formula & space group & theory & total magnetic moment per atom [μB/atom] \\
\hline
BaMn2Ge2 & I4/mmm & r2SCAN meta-GGA & 0.00 \\
ThOs2Ge2 & I4/mmm & DFT (PBEsol) & 0.00 \\
Na6Sn2Se7 & C2/c & r²SCAN+rVV10 & 0.00 \\
LaRu2Ge2 & I4/mmm & r2SCAN meta-GGA & 0.00 \\